Calculated properties

Calculations on a substitutional Sn impurity at the Si site next to the Cu interstitial in α-quartz silica (charge 0, spin 1/2, about C1 symmetry, nucleus: Sn with 4 O at 1.96 to 2.11 Å, part of the defect and with the most spin) with HSE06 (remark: this charge is never the stable one; the isotropic part lacks core polarization) yield a smallest-magnitude principal value of the ¹¹⁹Sn hyperfine tensor of -15252 MHz, a ¹¹⁹Sn hyperfine A-tensor eigenvalue with the second-largest absolute value of -15268 MHz and a largest-magnitude principal value of the ¹¹⁹Sn hyperfine tensor of -15884 MHz.